Computed values

compound  symmetry  method  remark  ω_max(Γ) [cm⁻¹]
trigonal Hf3TaBi2P2  #156  PBEsol  without LO-TO splitting  406
orthorhombic CuZr3N  #47  HSE06  without LO-TO splitting  602